Calculated properties

Ca2ScC3 (Immm), on the lattice of Ca2ScO3 / rSCAN / computed energy gap: 0.0 eV
Cu1 La2 Zn1 (Amm2) / PBEsol / compression modulus: 42 GPa
In1 Lu1 O1 Y2 (P4/mmm), at 15 GPa / r2SCAN+rVV10 / DOS within ~0.2 eV of E<sub>F</sub>: 0.468 states/eV per atom
Ta2Nb2CN (P3m1), +2% biaxial strain in the (0001) plane / LDA / volume: 14 Å3/atom
Cu2 Ge1 S3 (Imm2) / r2SCAN (remark: without LO-TO splitting) / highest Γ-point phonon frequency: 397 cm-1
Pb5S2Se3 (R-3m) / PET-OMAD-S (machine-learned potential) / VRH shear modulus G: 23.37 GPa / VRH Young's modulus: 60.61 GPa / second-order elastic constant C<sub>11</sub>: 80.12 GPa / second-order elastic constant C<sub>12</sub>: 26.83 GPa / second-order elastic constant C<sub>13</sub>: 42.21 GPa / second-order elastic constant C<sub>33</sub>: 64.81 GPa
Mg3 Se5 Sn2 (R-3m) / HSE06 / computed energy gap: 0.9 eV
Hg1 P4 Si2 Zn1 (I-4) / PBEsol (remark: doubtful) / CBM effective mass: 0.30 m₀
As1 P1 S4 Sc6 (C2/m) / HSE06 / volume: 18 Å3/atom
Cs1 H1 Se1 (P2<sub>1</sub>/m) / r2SCAN / volume: 34 Å3/atom
Al3 Ge2 Pd1 Y3 (P-62m) / r2SCAN+SOC / volume: 20 Å3/atom
Ge1 Hf1 Ir1 (P-6m2) / PBEsol / lowest optical phonon frequency at Γ (imaginary shown as negative): 102.5 cm-1
Al2 As1 P1 (P3m1), +1.2% biaxial strain in the (0001) plane / HSE06 / volume: 22 Å3/atom
Ga1 In3 S3 Se1 (Pm), -2% biaxial strain in the (001) plane / HSE06 / lowest optical phonon frequency at Γ (imaginary shown as negative): 44.22 cm-1
Ge3 Se1 Sn1 Te3 (Pm), -1.5% biaxial strain in the (001) plane, other dimensions held / LDA / strain energy E<sub>s</sub>: 2.998 meV/atom / mean in-plane normal stress in the tension-positive convention: -1.228 GPa
Ag2 Mg1 Sn1 Te4 (I-4) / SevenNet-l3i5 (machine-learned potential) (remark: without LO-TO splitting) / highest Γ-point phonon frequency: 224 cm-1
A15 V<sub>3</sub>Ge, -1.5% uniaxial strain along [001] / HSE06 (remark: without LO-TO splitting) / highest Γ-point phonon frequency: 299 cm-1
In3 S6 Sb2 Y1 (Cm) / PBEsol (remark: doubtful) / CBM effective mass: 0.42 m₀
F4 La2 S2 Sr1 (I4/mmm), +0.5% biaxial strain in the (001) plane / r2SCAN / lowest optical phonon frequency at Γ (imaginary shown as negative): 72.60 cm-1
Ga2 Ir1 Pd1 Sr1 (I-4m2) / PBEsol / E<sub>form</sub>: -0.6 eV per atom
Au2 Ga1 Ni1 (P4/mmm), on the lattice of Ir2NiGa / r2SCAN / lowest optical phonon frequency at Γ (imaginary shown as negative): -46.15 cm-1
La1 Mn2 Si2 (I4/mmm) / PBEsol / computed energy gap: 0.0 eV
Na2Al2OSe3 (C2) / PBEsol / CBM effective mass: 0.24 m₀
Mo1 Pd1 Zr2 (P4/mmm) / r2SCAN / intrinsic resistivity at 300 K: 22 micro-ohm cm
C2 La1 Ru1 (Amm2) / BEEF-vdW (remark: doubtful: it includes the strain energy of another functional's geometry) / E<sub>form</sub>: -0.2 eV per atom
Al1 As1 In3 Sb3 (Pmm2) / HISS+SOC / CBM effective mass: 0.06 m₀
Sc5Co4Pt (P4/mmm) / PBEsol+SOC / total magnetic moment per atom: 0.1 Bohr magnetons per atom
F2 Lu2 O1 Se1 (R-3m) / MS1 (remark: doubtful: it includes the strain energy of another functional's geometry) / E<sub>form</sub>: -3.3 eV per atom
Ga1 Pt1 Sr1 (P-6m2) / PET-OMAD-S (machine-learned potential) / compression modulus: 65 GPa
Ge1 K2 Se1 Te1 (P2<sub>1</sub>/m) / PBEsol / lowest optical phonon frequency at Γ (imaginary shown as negative): 37.19 cm-1
F4 K2 Pt1 (P4/mmm) / r2SCAN / E<sub>form</sub>: -2.3 eV per atom
MgZnZrTiN4 (P2/m) / PET-MAD-S 1.6 (machine-learned potential) / VRH shear modulus G: 122.7 GPa / VRH Young's modulus: 302.8 GPa / highest Gamma-point phonon wavenumber of the calculated cell: 682.0 cm-1 / ν<sub>H</sub>: 0.234 / longitudinal sound speed in the polycrystalline material: 7.961 km/s / transverse sound velocity v<sub>t</sub> of the polycrystalline aggregate: 4.692 km/s